Simulation summary

Crystal, Space group, System, Functional, Remark, Result
amorphous indium gallium zinc oxide with an atomic ratio of In:Ga:Zn = 4:1:1, -, "O atom (bonded to 1 In, 1 Ga and 2 Zn; 2.77 Å from the defect) at an O vacancy with one H 2.6 Å away (charge -1; as H on metal; the missing O was bonded to 3 In and 1 Zn; the metals nearest to the vacant site are Ga at 1.7 Å, In at 1.7 Å, In at 2.5 Å, In at 2.9 Å and Zn at 3.2 Å)", HSE06 on r2SCAN geometries, "such values missed their lab check; a learned potential made the glass; metals trap two of the electrons, and in HSE06 such forms are almost never as stable as charge +1", NQCC C_Q for ¹⁷O -2.38 MHz
wurtzite BeO, "P63mc, No. 186", "interstitial Na, in the lowest-energy configuration along its migration path", r²SCAN, not checked against measurements, "lowest principal elastic dipole moment at charge +1 and E_F = E_v (positive sign: defect expands the lattice) 15.0 eV; intermediate principal value of the elastic dipole tensor (positive = expansive) for charge state +1, Fermi level at the VBM 15.4 eV; P_max(q = +1, E_F = E_VBM), largest eigenvalue of the elastic dipole tensor (positive = expansion) 29.6 eV"
interstitial O near the interface of amorphous HfO2 on amorphous InGa3Zn2O8, -, "6.3 Å into the amorphous InGa3Zn2O8 from interface 1, bonded to 1 Ga + 1 O at charge +1, bonded to 1 Ga + 1 In + 2 Zn at charge -2, Fermi level at the VBM of amorphous InGa3Zn2O8, against O2 molecules", HISS, one site in one model; not converged with the cell's size; not checked against measurements, defect formation energy E_f for q = -2 6.10 eV
corundum (Al2O3), -, "defect pair of a F atom occupying an O lattice site and a Hf atom occupying an Al lattice site, charge -1, spin 1/2, about C1 symmetry, nucleus: O with 4 Al at 1.87 to 2.01 Å, 3.32 Å from the atom with the most spin", HSE06, -, isotropic ¹⁷O HFCC -45.3 MHz; anisotropic part b of the ¹⁷O hyperfine interaction (A∥ = a_iso + 2b) -6.12 MHz; ¹⁷O NQCC 2.50 MHz; quadrupolar asymmetry parameter η_Q 0.47; site spin magnetisation (Voronoi-cell integration) 0.062 electrons; N_s↑ − N_s↓ in the atom's PAW sphere 0.005 electrons
surface reaction AlH3Cl_ads → AlH2Cl_ads + H_ads on single-crystal Mo(110), -, -, RPBE//rev-vdW-DF2, a bond is so stretched that an adsorbate may be little more than its pieces; the path may not begin at the reactant's pose; no saddle was found on the path, peak energy of the proposed reaction pathway with respect to the adsorbed reactant 0.26 eV
amorphous In-Ga-Zn oxide (In:Ga:Zn = 5:1:6), -, "Zn atom (bonded to 5 O at 2.01 to 2.38 Å), defect-free, quenched sample 6", r²SCAN, "such values missed their lab check; a learned potential made the glass; the sign means little, as η is near 1", ⁶⁷Zn quadrupole coupling C_Q (eQV_zz/h) -22.5 MHz; η_Q 0.99
Ga-Zn-O in the amorphous phase (Ga:Zn at. ratio 1:2), -, O vacancy (charge +1), LAK on r2SCAN geometries, not checked against measurements; a learned potential made the glass; such forms are almost never the stable ones; some sites may ionize in a larger cell; some sites aren't minima in HSE06, "rms width of the whole ESR spectrum from In, Ga and H hyperfine splittings (mean of 29 sites) 53.2 mT; σ of the entire EPR pattern (In, Ga and H hfs), min of 29 sites 1.0 mT; rms width of the whole ESR spectrum from In, Ga and H hyperfine splittings (largest of 29 sites) 153.1 mT; 1σ variation in the total rms hyperfine broadening of the ESR spectrum by In, Ga and H nuclei over 29 sites 38.1 mT"
monoclinic ZrO2, P21/c, "Al on Zr's site next to Cl on O's site, charge +1, spin 1/2, on the O site with 3 Zr at a mean 2.09 Å, about C1 symmetry, nucleus: Zr with 7 O at 2.01 to 2.41 Å, 2.17 Å from the atom with the most spin", DD-PBE0 on HSE06 geometries, this charge is never the stable one; the isotropic part lacks core polarization, Zr-91 spin-dipolar hyperfine constant A_dip (A∥ = A_iso + 2A_dip) -0.41 MHz